Task: estimate the SCAN result for the (11-20) surface of TlCdSbCl6 (P312) (6.8 Å film).
Answer: theoretical lowest direct band-gap energy E_dir 3.940 eV